Calculations on the (10-10) surface of HfZr2Co3 (P-3m1) (11.5 Å film) with r2SCAN yield a density of states within about 0.2 eV of the Fermi energy of 0.565 states/eV per atom, a near-EF spin polarization of 25.92 % and a maximum local spin moment of 1.532 μB.
With r2SCAN, we obtain for the (110) surface of Sc3In2Te6 (C2/m) (5.9 Å film) a density of states within about 0.2 eV of the Fermi energy of 0.431 states/eV per atom.
Calculations on the (10-10) surface of CaVGe3 (P63/mmc) (21.3 Å film) with GAM yield a density of states within about 0.2 eV of the Fermi energy of 0.401 states/eV per atom.
With LDA, we obtain for the (100) surface of AgSbSe3 (C2/m) (20.4 Å film) a density of states within about 0.2 eV of the Fermi energy of 0.552 states/eV per atom.